First-principles data

According to revPBE, a film, in (100) orientation, of CoFe₄ (approx. thickness: 11 Å, orientation: {211} (parent cubic basis)) has a magnetization M of 2.4 μB per atom.